Computed values

1. Sc2Pd9Ga (P4/mmm): r2SCAN bulk modulus K 164 GPa
2. Zr6AuBi2 (P-62m): SevenNet-0 (machine-learned potential) bulk modulus K 95 GPa
3. ordered In₀.₄Al₀.₆As₀.₈Sb₀.₂ (Imm2, orthorhombic), using the Ga₂Al₃As₄Sb cell parameters: PET-OMat-S (machine-learned potential) bulk modulus K 80 GPa
4. CoPtNi2Si4 (Pm): PET-OMat-S (machine-learned potential) bulk modulus K 175 GPa
5. LiGeBiSe3 (P3m1): MACE-MPA-0 (machine-learned potential) bulk modulus K 36 GPa
6. FeO₄ (I4̄2m, tetragonal), using the RuO₄ cell parameters: r2SCAN+D3(BJ) bulk modulus K 5 GPa
7. γ-cesium lead iodide (Pnma, orthorhombic): PET-MAD-S 1.6 (machine-learned potential) bulk modulus K 13 GPa [lab value: bulk modulus = 27.7 GPa (orthorhombic Pnma, 298 K, synchrotron XRD)]
8. GaFeMnMo (F4̄3m, cubic): r2SCAN bulk modulus K 253 GPa
9. V3Ag2 (I4/mmm), on the lattice of Ti3Ag2: PET-OMat-S (machine-learned potential) bulk modulus K 65 GPa
10. Ir₄CrV₃Mn₈ (Pm3̄m, cubic): PET-OMat-S (machine-learned potential) bulk modulus K 167 GPa
11. Ni₃Nb₄ (P6/mmm, hexagonal), using the Nb₄Au₃ cell parameters: HSE06 bulk modulus K 74 GPa
12. ordered In₀.₈Ga₀.₂Sb₀.₈As₀.₂ (I4̄m2, tetragonal): PBEsol bulk modulus K 46 GPa
13. MoMnAs (P4/nmm): PBEsol (remark: not the ground state) bulk modulus K 120 GPa
14. AuS₂Cl (C222₁, orthorhombic), using the AuS₂Br cell parameters: rev-vdW-DF2 bulk modulus K 12 GPa
15. Co₂Pu (Fd3̄m, cubic): r2SCAN (remark: doubtful: the cell is unstable against strain in DFT) bulk modulus K 135 GPa
16. YPt3Ge (P4mm): PBEsol bulk modulus K 137 GPa
17. Ti2Fe (I4/mmm): PET-OMat-S (machine-learned potential) bulk modulus K 146 GPa
18. MgBa₂S₃ (P3̄m1, trigonal): r2SCAN bulk modulus K 52 GPa
19. Pt₇Au₂ (P3̄1m, trigonal): r2SCAN bulk modulus K 242 GPa
20. Zr3TiSb4 (P-3m1): MACE-MPA-0 (machine-learned potential) bulk modulus K 94 GPa
21. InScPo₂ (P3̄m1, trigonal): r2SCAN bulk modulus K 32 GPa
22. Sc₄GeSe₃ (Cmmm, orthorhombic): PET-OMat-S (machine-learned potential) bulk modulus K 77 GPa
23. MnNiSb2 (P-3m1): r2SCAN (remark: not the ground state) bulk modulus K 80 GPa
24. MnCrV₆ (Cmmm, orthorhombic): PET-OMat-S (machine-learned potential) bulk modulus K 195 GPa